According to ωB97X-D3(BJ), gaseous Hf(OMe)4(NMe3)⁺ (doublet, in loosely held pieces, cation of: tetramethoxo(trimethylamine)hafnium) has a stockholder (Hirshfeld) charge on Hf of 0.87 e and a Hirshfeld spin population on the Hf atom of 0.01.